DFT results

Sr8Bi3SbO2 [Amm2]; MS-PBEl (remark: doubtful: it includes the strain energy of another functional's geometry); mixing energy relative to Sr$_{4}$Bi$_{2}$O and Sr$_{4}$Sb$_{2}$O in the I4/mmm structure: -2.125 meV/atom